Simulation summary

formula, space group, case, theory, workfunction [eV]
MoZr₂Ge₂(100) slab, "P4/mbm, tetragonal", 13.6 Å slab, HISS+SOC, 3.96
VTi₂Ge₆(001) slab, "C222, orthorhombic", 20.0 Å slab, HSE, 3.95